rMS-RPBEl run on TaW3(010) slab (Immm, orthorhombic), d_slab = 9.0 Å (remark: doubtful: it includes the strain energy of another functional's geometry) finished: specific surface energy = 3.28 J m-2
r2SCAN meta-GGA run on Ba2Zn (I4/mmm), (110) surface, 5.7 Å film finished: electronic DOS in a window of about ±0.2 eV centered on the Fermi energy = 1.179 states/eV per atom
DFT (PBEsol) run on MgCdZn4O6 (P3, trigonal), neutral missing Zn atom (V(Zn)) (site 2 of 2), supercell of 36 atoms (remark: doubtful: the moment doesn't fit the electron count, so bands are partly filled on this k-mesh) finished: total spin magnetic moment of the cell = 1.877 μB, largest on-site spin moment = 0.260 μB
DFT (PBEsol) run on NbMoPtAl5 (Pmm2) finished: volume per atom = 15.2 Å^3/atom